{"formula": "NbS", "sg": "No. 164", "case": "point defect C_i⁰, simulation box of 36 atoms", "xc": "SCAN", "density of states within about 0.4 eV of the Fermi level [states/eV per atom]": 0.548}
{"formula": "GeSi2N4", "sg": "Pm", "case": "neutral N vacancy (site 4 of 8), 28-atom cell", "xc": "PBEsol", "mean outward shift of the defect site's first shell of neighbours [Å]": -0.130, "largest shift of a host atom [Å]": 0.162}
{"formula": "monoclinic ZrO2", "sg": "No. 14", "lab value": "formation enthalpy -1101 kJ/mol (baddeleyite, 298.15 K)", "xc": "r2SCAN", "energy of formation [eV per atom]": -3.7}
{"formula": "ZrTe", "sg": "P-6m2", "xc": "RPBE", "calculated band gap [eV]": 0.0}
{"formula": "SnPtS2Se2", "sg": "C2/m", "xc": "HSE06@PBE", "calculated band gap [eV]": 0.8}
{"formula": "YAgIn", "sg": "No. 107", "case": "(1 1 0) slab, d_slab = 4.9 Å", "xc": "PET-OMat-S (machine-learned potential)", "surface energy [J/m²]": 0.7}
{"formula": "Hf4P2Se3SCl2", "case": "isolated sheet", "xc": "r²SCAN+rVV10", "remark": "doubtful", "electron affinity [eV]": 5.0}
{"formula": "InGa5N6", "sg": "P3m1", "case": "Si substituting for Ga (site 1 of 5), 1 in 15", "xc": "r2SCAN", "calculated widest gap near the Fermi level [eV]": 0.687, "calculated gap between filled and empty levels [eV]": 0.000}
{"formula": "cubic double perovskite Ba2AgO6I", "case": "point defect Te_I, substitution level 1/4", "xc": "PBEsol", "remark": "doubtful", "net spin moment of the cell [μB]": 0.248, "largest spin moment on one atom [μB]": 0.068}
{"formula": "B20 CoSi", "case": "(0 0 1) slab, d_slab = 8.9 Å", "xc": "PW91", "remark": "doubtful: it includes the strain energy of another functional's geometry", "surface energy [J/m²]": 1.8}
{"formula": "NbVO5", "sg": "No. 31", "xc": "PBE", "hole mass (harmonic mean over directions) [m_e]": 2.336}
{"formula": "A7 Sb", "case": "(0001) slab, d_slab = 14.7 Å", "xc": "PBEsol", "remark": "doubtful: the k-mesh, or the interpolation on it, may be too coarse", "density of states within about 0.2 eV of the Fermi level [states/eV per atom]": 0.119}